Simulation summary

orthorhombic Ca5Sn2Sb in Fmmm, Zn substitutional on Sn, 1 out of 8; DFT-HSE06; substitution energy E_sub 1.66 eV
triclinic CdSnPSb in P1, Bi substitutional on Sn, 1 out of 10; vdW-DF-cx (remark: doubtful: it includes the strain energy of another functional's geometry); substitution energy E_sub 0.98 eV
hexagonal CaCu2Zn9 in P6/mmm, In substitutional on Zn (8-fold site), 1 out of 27; DFT (LDA) (remark: doubtful: it includes the strain energy of another functional's geometry); substitution energy E_sub -0.14 eV
Pd5SnSe2, Mn substitutional on Pd (10-fold site) in a sheet, 1 out of 20; DFT-r2SCAN; substitution energy E_sub -0.48 eV
CaCo2BP in I4mm, Pd substituting for Co, 1 in 10; DFT-r2SCAN; substitution energy E_sub 0.54 eV
hexagonal trititanium aluminide in P63/mmc, Ni substitutional on Ti, 1 out of 18; PET-OMat-S (machine-learned potential); substitution energy E_sub 0.01 eV
TiMo3Te8 in Pmm2, I substituting for Te (site 3 of 4), 1 in 16; DFT-HSE06 (remark: doubtful: it includes the strain energy of another functional's geometry); substitution energy E_sub -0.36 eV
kesterite Cu2ZnGeS4 in I-4, Sc substituting for Zn, 1 in 5; r²SCAN+D3(BJ)-ATM; substitution energy E_sub -1.28 eV
rhombohedral Hf2Nb2VC5 in R3m, Mo substitutional on vanadium, 1 out of 4; DFT-HSE06; substitution energy E_sub 0.72 eV
orthorhombic Sr2Rh5Ge4 in Fmmm, Sb substitutional on Ge, 1 out of 12; DFT-r2SCAN; substitution energy E_sub 0.14 eV
cubic MnHfF6 in Fm-3m, Y substitutional on Hf, 1 out of 4; r²SCAN-L (remark: doubtful: it includes the strain energy of another functional's geometry); substitution energy E_sub 0.43 eV
cubic Nb6PtAg in Pm-3, Au substitutional on Ag, 1 out of 4; DFT (LDA) (remark: doubtful: it includes the strain energy of another functional's geometry); substitution energy E_sub -1.10 eV
tetragonal Cu2HgSnTe4 in I-42m, Ca substitutional on Cu, 1 out of 8; OFR2 (remark: doubtful: it includes the strain energy of another functional's geometry); substitution energy E_sub -1.95 eV
tetragonal HgSnAs2 in I-42d, Ge substitutional on Sn, 1 out of 8; DFT-r2SCAN; substitution energy E_sub 0.26 eV
rhombohedral Sr5Mg in R32, Zr substitutional on Sr (next to 3 Mg and 9 Sr), 1 out of 20; PET-OMat-S (machine-learned potential); substitution energy E_sub 1.94 eV
tetragonal Rh5InAl4 in P4/mmm, Tl substitutional on Al (site 1 of 2), 1 out of 16; rev-vdW-DF2 (remark: doubtful: it includes the strain energy of another functional's geometry); substitution energy E_sub 3.47 eV